Computed values

compound & system & functional & remark & quadrupole coupling C_Q of ¹⁷O [MHz] \\
\hline
amorphous InGaZnO$_{4}$ (a-InGaZnO$_{4}$) & O atom (bonded to 1 In, 1 Ga and 2 Zn; 3.43 Å from the defect) at an O vacancy (charge 0; the missing O was bonded to 2 Ga and 1 Zn; nearest metals Ga at 2.3 Å, Zn at 2.7 Å, Ga at 3.1 Å, Ga at 3.2 Å and Zn at 3.5 Å) & HSE06 on r2SCAN geometries & such values missed their lab check; a learned potential made the glass; includes a lasting rearrangement of the glass & 2.95 \\